Computed values

gaseous RuH2Cl, name: chlorodihydridoruthenium / ωB97M-V//ωB97X-D3(BJ) (remark: not checked against measurements) / anion vertical electron detachment energy (VEDE): 2.51 eV